Computed values

formula, space group, functional, remark, energy of mixing from Pt2Ge and Pt2Si in the P-62m structure [meV/atom]
Pt6Si2Ge, P-6, PBEsol, doubtful: the cell and its end members may not have kept one structure, -8.582